Calculated properties

Compound  Symmetry  System  Theory  Remark  Formation energy per atom [eV atom⁻¹]
Mg₆S₄SeTe  Cm, monoclinic  -  PBEsol  -  -1.3
LaInCuTeSe2  Pm  -  SOGGA  doubtful: it includes the strain energy of another functional's geometry  -0.8
Pb₅SSe₄  I4/m, tetragonal  -  LDA  doubtful: it includes the strain energy of another functional's geometry  -0.5
Na₃GaI₄  I4/mmm, tetragonal  -  LDA  doubtful: it includes the strain energy of another functional's geometry  -1.2
IrCo₃Ni  Imm2, orthorhombic  -  HSE06  doubtful: it includes the strain energy of another functional's geometry  0.0
Au₂HfSe₃  C2/m, monoclinic  -  PBEsol  -  -0.6
AlRuNi₂C  P4/mmm, tetragonal  -  r²SCAN  -  -0.2
Nb₃Ge₂  P4/mbm, tetragonal  -  PET-OMat-S (machine-learned potential)  -  -0.4
Sc₃ZrAu₂  P4/mmm, tetragonal  -  SOGGA11  -  -0.6
TaV₂Ni₆Mg₃  Cmmm, orthorhombic  -  r2SCAN+rVV10  -  -0.1
SrInAs  P-6m2, hexagonal  -  PBEsol  -  -0.6
Mo4Pt5Pd  P4/mmm  -  r²SCAN  -  -0.3
ZrFe₅B₂  Immm, orthorhombic  moments aligned ferromagnetically  HSE06  doubtful: it includes the strain energy of another functional's geometry  -0.2
LaYAl₂O₆  Pmma, orthorhombic  ordered Pmma structure with 33% unlike-atom pairs  PBEsol  -  -3.4
In₄AlSb₂As₃  R3m, rhombohedral  -  SCAN  doubtful: it includes the strain energy of another functional's geometry  -0.3
Fe₆BGe₂  P-62m, hexagonal  -  r²SCAN  -  -0.1
BaSrHf2O6  P4/mmm  -  SevenNet-l3i5+D3(BJ) (machine-learned potential)  -  -3.5
MoInF₆  Fm-3m, cubic  -  PBEsol  -  -2.3
TaW2SnS8  P3m1  -  rev-vdW-DF2  -  -0.8
V₆WRu  P4/mmm, tetragonal  -  MS-PBEl  doubtful: it includes the strain energy of another functional's geometry  -0.2
OF₂ (oxygen difluoride)  Fm-3m, cubic  -  rev-vdW-DF2  -  1.1
C₂CdN₂Se₂  P2₁/c, monoclinic  -  vdW-DF3-opt2  -  0.3
C₆Cl₂Sb₂S₄  P2₁/c, monoclinic  -  HSE06+D3(BJ)  doubtful: it includes the strain energy of another functional's geometry  0.2
CsVCl₆  F-43m, cubic  -  LDA  -  -1.7
Pb₃Si₂O₇  R-3c, rhombohedral  -  r²SCAN  doubtful: it includes the strain energy of another functional's geometry  -2.2
CrFeH  Pmma  -  rVV10  -  0.0
ScTi₄Tl₅  P4/mmm, tetragonal  -  optB88-vdW  doubtful: it includes the strain energy of another functional's geometry  0.1
RbLiWO4  P63  -  r²SCAN  -  -2.4
Fe₃Pt₂Co₃  P-4m2, tetragonal  -  revTPSS  doubtful: it includes the strain energy of another functional's geometry  -0.1
HgTl₂PbBr₄  C2/m, monoclinic  -  rev-vdW-DF2  doubtful: it includes the strain energy of another functional's geometry  -0.9
Hf₂S₃Se  C2/m, monoclinic  -  rev-vdW-DF2  -  -1.6
PtFePdNi  P2/m  -  r²SCAN  -  -0.1